Calculated properties

InSbSe3, Pb substituting for In in a sheet, 25% Pb by LDA (remark: doubtful) → work function 5.42 eV
Co2NiAl (R3m, rhombohedral) by PBEsol → computed band gap 0.00 eV
Zr2Ta2MoC5 (C2/m, monoclinic), substitutional N impurity at the C site (next to 6 Ta), substitution level 1/15 by r²SCAN → lattice constant a 5.558 Å, lattice constant b 3.210 Å, lattice constant c 13.16 Å, mean distance from the doped site to its 6 nearest neighbours 2.318 Å, change in volume per atom 0.080 %
FeCl4 (Cmmm, orthorhombic), neutral Cl monovacancy (2-fold site), 40-atom supercell by HSE06 (remark: doubtful) → computed widest gap near the Fermi level 0.470 eV